Calculated properties

Task: estimate the G0W0@ωB97X-D3(BJ)//ωB97X-D3(BJ) result for gaseous GaH3(SMe2) (name: (dimethyl sulfide)trihydridogallium) (remark: not checked against measurements).
Answer: binding energy of occupied level 2 counted down from the HOMO, degenerate levels counted once 10.2 eV, binding energy of occupied level 3 counted down from the HOMO, degenerate levels counted once 12.3 eV, binding energy of occupied level 4 counted down from the HOMO, degenerate levels counted once 13.8 eV, binding energy of occupied level 5 counted down from the HOMO, degenerate levels counted once 14.6 eV, binding energy of occupied level 6 counted down from the HOMO, degenerate levels counted once 15.2 eV and binding energy of occupied level 7 counted down from the HOMO, degenerate levels counted once 15.6 eV

Q: What does G0W0@ωB97X-D3(BJ)//ωB97X-D3(BJ) give for gaseous SrH2 (name: strontium dihydride) (remark: not checked against measurements)?
A: The binding energy of occupied level 2 counted down from the HOMO, degenerate levels counted once is 8.5 eV.